Computed values

When the (010) surface of Li2ZnGeO4 [Pc] is calculated with r²SCAN, the surface energy σ is 0.90 J m⁻². When the (11-1) surface of lithium yttrium iodide (LiYI4) [P2/c] is calculated with r²SCAN, the surface energy σ is 0.14 J m⁻².